First-principles data

| Compound | Symmetry | System | Functional | Result |
|---|---|---|---|---|
| Rb2ScInBr6 | #148 | - | HSE06 | lattice constant a 8.301 Å; lattice constant c 19.09 Å |
| Ag4Zn(100) surface | #12 | film thickness 9.5 Å | vdW-DF3-opt2 | work function 4.35 eV |